At the LDA level, a neutral nickel vacancy ($\mathrm{V_{Ni}}$) in Sc$_2$IrNi$_3$ (R-3m) (24-atom host supercell) shows an average DOS within approximately ±0.4 eV of the Fermi level of 0.907 states/eV per atom.

According to r2SCAN, O substituting for B in Mn5B2Ge (Fmmm) (1 in 8) has an average DOS within approximately ±0.4 eV of the Fermi level of 0.519 states/eV per atom, a spin polarization near the Fermi level of 17.43 %, a net spin magnetic moment per cell of 44.28 μB and a maximum local spin moment of 3.170 μB.

At the PBEsol level, a neutral aluminum vacancy ($\mathrm{V_{Al}}$) in Zr$_2$Pd$_4$ZnAl (P-3m1) (72-atom host supercell) shows an average DOS within approximately ±0.4 eV of the Fermi level of 0.579 states/eV per atom.

At the vdW-DF-cx level, a neutral barium vacancy ($\mathrm{V_{Ba}}$) (site 2 of 2) in Ba$_3$YFe$_2$O$_9$ (P-3m1) (30-atom host supercell) shows an average DOS within approximately ±0.4 eV of the Fermi level of 0.285 states/eV per atom, a spin polarization near the Fermi level of -41.69 %, a net spin magnetic moment per cell of 12.03 μB and a maximum local spin moment of 2.238 μB.

According to r²SCAN+rVV10, Hf15NbRh4Zn4 (I4mm) has an average DOS within approximately ±0.4 eV of the Fermi level of 0.593 states/eV per atom.

According to HSE06, A15 Nb$_3$Pt (Pm-3n) has an average DOS within approximately ±0.4 eV of the Fermi level of 0.802 states/eV per atom.

According to optB88-vdW, VWIr$_2$ (P4/mmm) has an average DOS within approximately ±0.4 eV of the Fermi level of 0.812 states/eV per atom.

At the rev-vdW-DF2 level, a neutral tellurium vacancy ($\mathrm{V_{Te}}$) in 1T-chromium ditelluride (P-3m1) (27-atom host supercell) shows an average DOS within approximately ±0.4 eV of the Fermi level of 0.572 states/eV per atom, a spin polarization near the Fermi level of 49.15 %, a net spin magnetic moment per cell of 22.68 μB and a maximum local spin moment of 2.840 μB.

According to LDA, WSi$_4$C$_5$ (P3m1) has an average DOS within approximately ±0.4 eV of the Fermi level of 0.204 states/eV per atom.

At the HSE06 level, a neutral carbon vacancy ($\mathrm{V_{C}}$) (site 3 of 3) in Zr$_6$C$_5$ (C2/m) (33-atom host supercell) shows an average DOS within approximately ±0.4 eV of the Fermi level of 0.249 states/eV per atom.

At the r2SCAN level, neutral antisite tin on the magnesium sublattice ($\mathrm{Sn_{Mg}}$) (10-fold site) in Sr$_2$Mg$_6$Sn$_3$ (P31m) (33-atom host supercell) shows an average DOS within approximately ±0.4 eV of the Fermi level of 0.271 states/eV per atom.

At the rev-vdW-DF2 level, a neutral rhodium vacancy ($\mathrm{V_{Rh}}$) (site 2 of 2) in Rh$_2$PtAl (I-4m2) (32-atom host supercell) shows an average DOS within approximately ±0.4 eV of the Fermi level of 0.904 states/eV per atom.

According to BEEF-vdW, BaAuIn$_2$Ge (I4mm) has an average DOS within approximately ±0.4 eV of the Fermi level of 0.359 states/eV per atom.

At the r2SCAN level, a neutral Al vacancy (12-fold site) in ZrCu4Al8 (Immm) (26-atom cell) shows an average DOS within approximately ±0.4 eV of the Fermi level of 0.266 states/eV per atom.

According to optB88-vdW, tungsten replacing chromium ($\mathrm{W_{Cr}}$) (8-fold site) in Mo$_4$Cr$_3$ (I4/mmm) (on 1 of 15 sublattice sites) has an average DOS within approximately ±0.4 eV of the Fermi level of 0.862 states/eV per atom.

At the r2SCAN level, a neutral hydrogen interstitial defect ($\mathrm{H_{i}}$) in Hf$_9$In$_2$Al (P4/mmm) (24-atom host supercell) shows an average DOS within approximately ±0.4 eV of the Fermi level of 0.727 states/eV per atom.

According to r2SCAN, Pb substituting for Pd (site 3 of 4) in Pd2BiO4 (P-1) (1 in 8) has an average DOS within approximately ±0.4 eV of the Fermi level of 0.157 states/eV per atom.

At the r²SCAN-L level, V4MoRh5 (P4/mmm) shows an average DOS within approximately ±0.4 eV of the Fermi level of 1.025 states/eV per atom.

At the LDA level, copper replacing gallium ($\mathrm{Cu_{Ga}}$) in MnGaGe (P4/nmm) (on 1 of 8 sublattice sites) shows an average DOS within approximately ±0.4 eV of the Fermi level of 0.493 states/eV per atom, a spin polarization near the Fermi level of -10.10 %, a net spin magnetic moment per cell of 16.01 μB and a maximum local spin moment of 2.239 μB.

At the r²SCAN+D3(BJ) level, N substituting for O in OsOCl2 (Immm) (1 in 9) shows an average DOS within approximately ±0.4 eV of the Fermi level of 0.218 states/eV per atom.

At the HSE06 level, a neutral aluminum vacancy ($\mathrm{V_{Al}}$) (next to 5 Al and 7 Ti) in Ti$_4$NbAl$_5$ (Cm) (30-atom host supercell) shows an average DOS within approximately ±0.4 eV of the Fermi level of 0.563 states/eV per atom.

At the r²SCAN+SOC level, Sb substituting for Pd in TiPd2 (I4/mmm) (1 in 18) shows an average DOS within approximately ±0.4 eV of the Fermi level of 0.496 states/eV per atom.

According to LDA, neutral antisite hafnium on the niobium sublattice ($\mathrm{Hf_{Nb}}$) in Hf$_3$NbC$_2$Si$_2$ (P3m1) (32-atom host supercell) has an average DOS within approximately ±0.4 eV of the Fermi level of 0.389 states/eV per atom.

According to r2SCAN, RhNiCu2 (R-3m) has an average DOS within approximately ±0.4 eV of the Fermi level of 0.974 states/eV per atom, a spin polarization near the Fermi level of -37.87 % and a maximum local spin moment of 0.532 μB.

According to GFN1-xTB (tight binding), Ge$_{15}$C (P1) has an average DOS within approximately ±0.4 eV of the Fermi level of 0.095 states/eV per atom.

At the PBEsol level, Bi substituting for As (site 1 of 2) in MgHfAs2 (R3m) (1 in 32) shows an average DOS within approximately ±0.4 eV of the Fermi level of 0.267 states/eV per atom.

According to r2SCAN, tin replacing aluminum ($\mathrm{Sn_{Al}}$) in Ti$_3$AlC (R-3m) (on 1 of 7 sublattice sites) has an average DOS within approximately ±0.4 eV of the Fermi level of 0.693 states/eV per atom.

At the MVS level, SrW$_4$O$_{12}$ (Im-3m) shows an average DOS within approximately ±0.4 eV of the Fermi level of 0.140 states/eV per atom.

At the PBEsol level, Co$_3$Pd (P-6m2) shows an average DOS within approximately ±0.4 eV of the Fermi level of 0.999 states/eV per atom, a spin polarization near the Fermi level of -59.28 % and a maximum local spin moment of 1.729 μB.

According to r²SCAN+SOC, aluminum replacing tin ($\mathrm{Al_{Sn}}$) in Ti$_2$ZnSn (P4/mmm) (on 1 of 8 sublattice sites) has an average DOS within approximately ±0.4 eV of the Fermi level of 0.721 states/eV per atom.

According to LDA, CoPdSi (P4/nmm) has an average DOS within approximately ±0.4 eV of the Fermi level of 0.865 states/eV per atom.

According to HSE06, a neutral copper vacancy ($\mathrm{V_{Cu}}$) (site 4 of 4) in MgY$_3$Cu$_8$ (Cm) (36-atom host supercell) has an average DOS within approximately ±0.4 eV of the Fermi level of 0.480 states/eV per atom.